First-principles data

We ran PBEsol on r2SCAN+rVV10 geometries on an unsupported (112) nanosheet comprising 8 cationic layers of t-Hf₀.₅Zr₀.₅O₂ (P42/nmc) (indexed using lattice parameters 3.6, 3.6 and 5.2 Å, Hf planes alternating with Zr planes, 3 additional peroxidic O per 37 Å² on each of the two surfaces) (remark: not checked against measurements; it may have no barrier to the lower form; rough, as the bare film leaves this phase; only metastable) and found that its energy change from the bare film (per O added as a peroxide, taking up O2, negative if favorable) is 0.355 eV. We ran transition-state theory on optB88-vdW//r2SCAN+rVV10 (no better than guessing on published processes) on the initial uptake of AlCl3 after the inhibitor (dimethylamino)trimethylsilane (100 Pa; a full layer wherever it stays) on pristine Cu(111) compared to a-SiO₂ with a surface OH density of 4.1 per nm² (precursor partial pressure 10 Pa) (remark: r2SCAN+rVV10 missed its lab check on sticking probabilities; first steps on ideal surfaces, not a film's selectivity; one patch of a glass that a learned potential made; the limits are for a further step that takes 1 s or no time; the reference surface relaxed to a lower form; the slab has a lower form; this approach missed its lab check on selectivity; uptake on Cu(111) may be too high; uptake on SiO2 may be too high) and found that its lower limit of log10 of the uptake rate on Cu(111) over that on SiO2 (150 °C) is 4.5, its lower limit of log10 of the uptake rate on Cu(111) over that on SiO2 (250 °C) is 1.6, its upper limit of log10 of the uptake rate on Cu(111) over that on SiO2 (150 °C) is 8.3 and its upper limit of log10 of the uptake rate on Cu(111) over that on SiO2 (250 °C) is 7.7. We ran r2SCAN with semicore states on a Ga atom (bonded to 4 O at 1.86 to 1.88 Å) in low-density amorphous InGaZnO₄ (5.53 g/cm³) (no defects, quench #2) (remark: such values missed their lab check; a learned potential made the glass) and found that its quadrupole coupling C_Q of ⁷¹Ga is -17.7 MHz. When a B–In defect pair (B_Si–In_Si) in Si (charge -1, spin 1/2, about C3v symmetry, nucleus: In with 1 B at 2.46 Å and 3 Si at 2.56 Å, part of the defect, 2.46 Å from the atom with the most spin) is calculated with DFT-HSE06 (remark: the isotropic part lacks core polarization), the principal ¹¹⁵In hyperfine value (smallest in size) is -105 MHz, the principal ¹¹⁵In hyperfine value (middle in size) is -105 MHz and the principal ¹¹⁵In hyperfine value (largest in size) is 155 MHz. We ran DFT-r2SCAN on F on N's site next to interstitial H in wurtzite GaN in P63mc (charge +1, C1 symmetry, local vibrational mode: the 3rd highest of 4) and found that its share of the mode's kinetic energy (on the defect's H) is 0.69, its share of the mode's kinetic energy (on a nearby N, the higher in share of 2 such) is 0.09, its share of the mode's kinetic energy (on a nearby N, the lower in share of 2 such) is 0.08 and its angle of the motion from the c axis (for the defect's H) is 34 degrees. We ran ωB97M-V//ωB97X-D3(BJ) on dissociative electron capture by gaseous RhH(PF₃)₃ to form the RhH(PF₃)₂⁻ anion and neutral PF₃ (remark: not checked against measurements) and found that its thermochemical threshold energy at 0 K is -0.04 eV. We ran transition-state theory on r2SCAN+rVV10 on the reaction C4H12NSi* + H2 → C4H13NSi + H* at a full inhibitor layer of bis(dimethylamino)dimethylsilane (bound by SiMe2(NMe2)2 → SiC4H12N* + C2H6N*; 1.1 per nm²) on bare TiN(100) (1.78 nm² cell, gas at 10 Pa) (remark: this method missed its lab check on layers' densities and losses; its electronic state is in doubt; other bonds change too) and found that its Arrhenius activation energy of the reaction from the adsorbed state (250 °C) is 2.39 eV, its log10 of the prefactor of the reaction from the adsorbed state in s⁻¹ (250 °C) is 13.2, its log10 of the rate constant of the reaction from the adsorbed state in s⁻¹ (250 °C) is -9.9, its log10 of the reverse rate constant in s⁻¹ (250 °C) is -1.9, its Arrhenius activation energy of desorption of the gaseous product (250 °C) is 1.15 eV and its log10 of the prefactor of desorption of the gaseous product in s⁻¹ (250 °C) is 18.9. We ran ωB97X-D3(BJ) on gaseous SnCl4(PH3) (name: tetrachloro(phosphine)tin) and found that its Hirshfeld charge on the Sn atom is 0.49 e, its least positive Hirshfeld charge on one Cl atom is -0.20 e, its most positive Hirshfeld charge on one Cl atom is -0.17 e and its Hirshfeld charge on the phosphine ligand is 0.24 e. When a P–vacancy defect pair (P_Si–v_O) in α-quartz O₂Si in No. 154 (overall spin moment 1 μB when the defect charge is 0, 0 μB when it is -1, metastable arrangement when it is -1) is calculated with DD-r2SCAN (remark: such values missed their lab check), the vertical emission energy if radiative (electron capture at charge 0) is 0.91 eV, the vertical photoionization energy (electron release from charge -1) is 3.92 eV, the vertical emission energy if radiative (hole capture at charge -1) is 6.66 eV and the vertical photoionization energy (hole release from charge 0) is 9.67 eV. When a surface N atom (bonded to H and Si, and to Si of the adsorbate; donating an H bond to N; level with the adsorbate-free surface's top heavy atom) beside the adsorbed product of the step N-H* + SiH2Cl2 → N-SiH2Cl* + HCl on (0001)-oriented β-Si₃N₄ with surface concentrations of 6.0 × 10¹⁴ NH₂/cm² and 6.0 × 10¹⁴ NH/cm² (at a coverage of 0.67/nm²) is calculated with PBEsol ΔSCF on r2SCAN+rVV10 geometries (remark: its lab check passed, but had no case like this; the product may have lower forms), the core-level N 1s binding energy (from the vacuum level of the adsorbate-free surface, calibrated to one measured line) is 401.72 eV and the core-level N 1s binding-energy shift (relative to the substrate's own line) is 1.17 eV. We ran rev-vdW-DF2 on the dissociation of adsorbed CH₃C(O)CC(CH₃)O into adsorbed CH₃C(C)O and adsorbed CH₃CO on the Ru/Si-terminated (110) surface of CsCl-type RuSi (remark: not checked against measurements) and found that its reaction energy (each species adsorbed separately) is 0.50 eV. When a C atom (in CO; bonded to O, and to 3 Ru of the surface) of reacted W(CO)6 (split into C5O5W (on Ru) and CO (on Ru)) on clean (0001) surface of ruthenium (at a coverage of 0.99/nm²) is calculated with RPBE ΔSCF on r2SCAN+rVV10 geometries (remark: its lab check passed, but had no case like this; other products may be lower), the core-level C 1s binding energy (from the Fermi level, calibrated to one measured line) is 285.03 eV.